At the r2SCAN meta-GGA level, Ni9Cu2Ga in P4/mmm shows a site moments (Cu) of 0.03 μB.